First-principles data

* VSiN3 (P-3m1, trigonal): HSE06 calculated band gap 1.2 eV
* Zn2InTaN4 (I-42m): HSE06 calculated band gap 2.9 eV
* Na2CuSbTe3 (P213, cubic): HSE06 calculated band gap 1.6 eV
* K2Mo3S13 (P31m, trigonal): HSE06 calculated band gap 2.2 eV